COS [R3m] by r²SCAN+rVV10 -> formation energy from the elements -0.53 eV per atom